Calculated properties

r²SCAN+rVV10 run on AuZrTe2 [Amm2, no. 38] finished: energy of formation = -0.7 eV per atom